{"formula": "Sc2Cd3Ge3O12", "sg": "Ia-3d", "xc": "r2SCAN meta-GGA", "electron effective mass [m₀]": 0.34}
{"formula": "Ba2PoO5", "sg": "C2/c", "xc": "r2SCAN meta-GGA", "electron effective mass [m₀]": 0.69}
{"formula": "PbIrNaH6", "sg": "F-43m", "xc": "r2SCAN meta-GGA", "electron effective mass [m₀]": 0.50}
{"formula": "WErB4", "sg": "Pbam", "xc": "r2SCAN meta-GGA", "electron effective mass [m₀]": 0.51}
{"formula": "HoHSe", "sg": "P-6m2", "xc": "r2SCAN meta-GGA", "electron effective mass [m₀]": 0.26}
{"formula": "zeolite SSZ-24 (SiO2)", "sg": "P6/mcc", "xc": "r2SCAN meta-GGA", "electron effective mass [m₀]": 0.67, "measured": "SiO2 (amorphous): electron mass 0.5 m_e (film, tunnelling effective mass, thermally grown thin oxide, Fowler-Nordheim tunnelling)"}
{"formula": "Ce2LaTl3Se6", "sg": "C2/m", "xc": "r2SCAN+rVV10", "electron effective mass [m₀]": 15.00}
{"formula": "YPSe2S2", "sg": "P-1", "xc": "r2SCAN+rVV10", "electron effective mass [m₀]": 1.00}
{"formula": "C12H9NO4", "sg": "P-1", "xc": "r2SCAN+rVV10", "electron effective mass [m₀]": 8.60}
{"formula": "Na3Er2TmO6", "sg": "C2/m", "xc": "r2SCAN meta-GGA", "electron effective mass [m₀]": 0.42}
{"formula": "BiHgMgLi", "sg": "F-43m", "xc": "r2SCAN meta-GGA", "electron effective mass [m₀]": 0.14}
{"formula": "Sc2CeCs3Te6", "sg": "C2/m", "xc": "r2SCAN+rVV10", "electron effective mass [m₀]": 0.73}
{"formula": "V2IrBaO8", "sg": "P-3", "xc": "r2SCAN meta-GGA", "electron effective mass [m₀]": 12.00}
{"formula": "Nd2Te3", "sg": "Pnma", "xc": "r2SCAN+rVV10", "electron effective mass [m₀]": 0.39}
{"formula": "TaScO4", "sg": "Pnc2", "xc": "r2SCAN meta-GGA", "electron effective mass [m₀]": 1.60}
{"formula": "KCo2Se3", "sg": "P21/m", "xc": "r2SCAN meta-GGA", "electron effective mass [m₀]": 8.80}
{"formula": "Mo2RhCsO8", "sg": "C2/m", "xc": "r2SCAN meta-GGA", "electron effective mass [m₀]": 1.20}
{"formula": "Co4Sr3BaO12", "sg": "P1", "xc": "r2SCAN+U", "electron effective mass [m₀]": 22.00}
{"formula": "SnFe2Cl8", "sg": "C2/m", "xc": "r2SCAN+U+rVV10", "electron effective mass [m₀]": 11.00}
{"formula": "Hg2Fr3F7", "sg": "I4/mmm", "xc": "r2SCAN meta-GGA", "electron effective mass [m₀]": 0.48}
{"formula": "K2Nb3O5Cl7", "sg": "C2/c", "xc": "r2SCAN meta-GGA", "electron effective mass [m₀]": 13.00}
{"formula": "C2H10BGa", "sg": "P212121", "xc": "r2SCAN+rVV10", "electron effective mass [m₀]": 4.20}
{"formula": "InO2F4", "sg": "C2/m", "xc": "r2SCAN+rVV10", "electron effective mass [m₀]": 8.00}
{"formula": "C3H9Br2N", "sg": "P21/c", "xc": "r2SCAN+rVV10", "electron effective mass [m₀]": 3.20}
{"formula": "AuScO2", "sg": "R-3m", "xc": "r2SCAN meta-GGA", "electron effective mass [m₀]": 0.64}
{"formula": "BaPb2Br6", "sg": "P-31m", "xc": "r2SCAN+rVV10", "electron effective mass [m₀]": 0.60}
{"formula": "Ag3RuCl2F6", "sg": "C2/m", "xc": "r2SCAN meta-GGA", "electron effective mass [m₀]": 11.00}
{"formula": "C5H12ClN3O2", "sg": "P21", "xc": "r2SCAN+rVV10", "electron effective mass [m₀]": 7.50}
{"formula": "Fe2ZnLaO6", "sg": "Pm", "xc": "r2SCAN+U", "electron effective mass [m₀]": 0.56}
{"formula": "AlCeRbS4", "sg": "P21/m", "xc": "r2SCAN+rVV10", "electron effective mass [m₀]": 38.00}
{"formula": "Ga2BiCaO6", "sg": "R3", "xc": "r2SCAN meta-GGA", "electron effective mass [m₀]": 0.72}
{"formula": "stannite CdCu2SiTe4", "sg": "I-42m", "xc": "r2SCAN+rVV10", "electron effective mass [m₀]": 0.22}